Computed values

crystal & system & theory & remark & result \\
\hline
gas-phase ligand-exchange reaction IrCl(CO)$_{3}$ + SiH$_{2}$Cl$_{2}$ → IrH(CO)$_{3}$ + SiHCl$_{3}$ & - & r²SCAN-D4//ωB97X-D3(BJ) & not checked against measurements & enthalpy of the singlet transition state for step 2 of 2 relative to the separated reactants at 298 K 23.5 kJ/mol \\
gas-phase ligand-exchange reaction TiF$_{4}$ + SnCl$_{4}$ → TiClF$_{3}$ + SnCl$_{3}$F & - & ωB97M-V//ωB97X-D3(BJ) & not checked against measurements & enthalpy of the singlet transition state for step 1 of 2 relative to the separated reactants at 298 K 27.6 kJ/mol \\
gas-phase reaction CoCp2 + Si(OCH3)(OSiH3)3 → Co(CH3O)Cp + Si(OSiH3)3(cyclo[CHCHCHCHCH]) & second reactant: a molecular model of a methoxy group; surface modeled: silica & r²SCAN-D4//ωB97X-D3(BJ) & not checked against measurements; another of the model's groups binds in the highest saddle, which may lie too low; spin-contaminated & enthalpy of TS 2 of 2 at 298 K relative to the separated reactants, doublet surface 204.8 kJ/mol \\
gas-phase ligand exchange Ni(CH2CHCH2)Cp + SiF4 → NiCpF + SiF3CH2CHCH2 & - & PW6B95-D3(BJ)//ωB97X-D3(BJ) & not checked against measurements; spin-contaminated & enthalpy of the singlet transition state for step 1 of 2 relative to the separated reactants at 298 K 112.8 kJ/mol \\
the gas-phase silylation Ni(dmap)2 + SiH2Cl2 → Ni(SiHCl2)(dmap) + Hdmap & Hdmap: 1-dimethylamino-2-propanol, dmap: 1-dimethylamino-2-propoxide & PBE0-D3(BJ)//ωB97X-D3(BJ) (ωB97X-V for some structures) & not checked against measurements & TS enthalpy at 298 K vs. separated reactants (triplet path, step 1 of 2) 27.0 kJ/mol \\
gas-phase ligand exchange CpMo(CO)2(allyl) + GeH$_{4}$ → CpMo(CO)2H + GeH$_{3}$CH$_{2}$CHCH$_{2}$ & - & PBE0-D3(BJ)//ωB97X-D3(BJ) & not checked against measurements & enthalpy of the singlet transition state for step 1 of 2 relative to the separated reactants at 298 K 153.6 kJ/mol \\
the gas-phase reaction RuCp2 + Si(OCH3)(OSiH3)3 → Ru(CH3O)Cp + Si(OSiH3)3(cyclo[CHCHCHCHCH]) & second reactant: a molecular model of a methoxy group; surface modeled: silica & ωB97M-V//ωB97X-D3(BJ) & not checked against measurements; another of the model's groups binds in the highest saddle, which may lie too low; a lower saddle may exist & enthalpy of the singlet transition state for step 1 of 2 relative to the separated reactants at 298 K 224.0 kJ/mol \\
gas-phase reaction MoH2Cp2 + Si(NH2)(OSiH3)3 → MoH2(NH2)Cp + Si(OSiH3)3(cyclo[CHCHCHCHCH]) & second reactant: a molecular model of an amino group on oxide; surface modeled: silicon oxynitride & r²SCAN-D4//ωB97X-D3(BJ) & not checked against measurements; the saddle lies below the separated products; another of the model's groups binds in the highest saddle, which may lie too low; part of the path wasn't followed, so the barrier may be higher & activation enthalpy ΔH‡ at 298 K relative to separated reactants (singlet pathway) 219.0 kJ/mol \\
reaction Si(OCH$_{3}$)$_{4}$(g) + SiH$_{3}$N(CH$_{3}$)$_{2}$(g) → Si(N(CH$_{3}$)$_{2}$)(OCH$_{3}$)$_{3}$(g) + SiH$_{3}$OCH$_{3}$(g) (ligand exchange) & - & r²SCAN-D4//ωB97X-D3(BJ) & not checked against measurements & enthalpy of the singlet transition state for step 1 of 2 relative to the separated reactants at 298 K 38.3 kJ/mol \\
the gas-phase ligand exchange Co(CH2CHCH2)(CO)3 + Al(C2H5)3 → Co(C2H5)(CO)3 + Al(CH2CHCH2)(C2H5)2 & - & PW6B95-D3(BJ)//ωB97X-D3(BJ) & not checked against measurements; a lower saddle may exist & enthalpy of the singlet transition state for step 1 of 2 relative to the separated reactants at 298 K 41.8 kJ/mol \\
gas-phase ligand exchange Pt(CH$_{3}$)$_{2}$(1,5-cyclooctadiene) + GeH$_{4}$ → PtH(CH$_{3}$)(1,5-cyclooctadiene) + GeH$_{3}$CH$_{3}$ & cod: 1,5-cyclooctadiene & PBE0-D3(BJ)//ωB97X-D3(BJ) & not checked against measurements & enthalpy of the singlet transition state for step 2 of 2 relative to the separated reactants at 298 K 111.0 kJ/mol \\
insertion reaction NiCl$_{2}$ + SiHCl → Ni(SiHCl$_{2}$)Cl in the gas phase & - & r²SCAN-D4//ωB97X-D3(BJ) & the same calculation in ωB97M-V missed its lab check on activation energies; spin-contaminated; part of the path wasn't followed, so the barrier may be higher & activation enthalpy ΔH‡ at 298 K relative to separated reactants (singlet pathway) -118.1 kJ/mol \\
the gas-phase ligand exchange Nb(CH3O)5 + SiH3N(CH3)2 → Nb(N(CH3)2)(CH3O)4 + SiH3OCH3 & - & ωB97M-V//ωB97X-D3(BJ) & not checked against measurements & enthalpy of the singlet transition state for step 2 of 2 relative to the separated reactants at 298 K -11.7 kJ/mol \\
gas-phase ligand exchange Sc(Me-amd)3 + BH3 → ScH(Me-amd)2 + BH2N(C(CH3)(NCH3))(CH3) & Me-amd: N,N'-dimethylacetamidinate & ωB97M-V//ωB97X-D3(BJ) & not checked against measurements; a lower saddle may exist & enthalpy of the singlet transition state for step 2 of 2 relative to the separated reactants at 298 K -6.4 kJ/mol \\
gas-phase ligand-exchange reaction Co(CH$_{2}$CHCH$_{2}$)(CO)$_{3}$ + TiCl$_{4}$ → CoCl(CO)$_{3}$ + Ti(CH$_{2}$CHCH$_{2}$)Cl$_{3}$ & - & ωB97M-V//ωB97X-D3(BJ) & not checked against measurements & enthalpy of the singlet transition state for step 1 of 2 relative to the separated reactants at 298 K 81.6 kJ/mol \\